[r2SCAN meta-GGA] In2IrLa [Cmcm]: mean energy of a set of vacancies = 1.24 eV
[r2SCAN meta-GGA] CoCr2Se4(2 0 -1) slab [C2/m]: adsorption energy of COOH by r2SCAN = 0.25 eV, adsorption energy of HCOO by r2SCAN = -1.29 eV, adsorption energy of COOH less that of HCOO by r2SCAN = 1.543 eV
[r²SCAN+rVV10] Pb15CrS48 [Cm], (20-1) surface: surface energy = 0.18 J/m²
[r2SCAN meta-GGA] KO2Sc(10-17) slab [R-3m]: surface energy = 0.75 J/m²
[r²SCAN+rVV10] Ag8Hg8MnSb7Se16 [P1]: formation energy = -0.13 eV per atom
[r2SCAN meta-GGA] AsB2P [I-42d]: formation energy = -0.29 eV per atom
[r2SCAN meta-GGA] Co23Rh24InAs24 [Pm]: formation energy = -0.22 eV per atom
[r²SCAN+rVV10] InSbSe3(01-18) slab [R3m]: surface energy = 0.38 J/m²
[DD-r²SCANH with spin-orbit coupling] F6SiSr [R-3m]: calculated band gap = 13.98 eV
[HSEsol] Ga16MgPb7Se16Te16 [C2]: density = 6.14 g/cm³, energy above competing phases = 39 meV/atom
[r2SCAN meta-GGA] AgAlAu5(1 1 3) slab [P4/mmm]: surface energy = 0.99 J/m²
[r2SCAN meta-GGA] Ba6HfO8 [Fm-3m]: density = 6.02 g/cm³, energy above competing phases = 67 meV/atom, cohesive energy = 5.76 eV/atom